Simulation summary

| Crystal | Symmetry | Theory | Volume per atom [Å^3/atom] |
|---|---|---|---|
| TiBi2O5 | Cmc2_1 | PBEsol | 15 |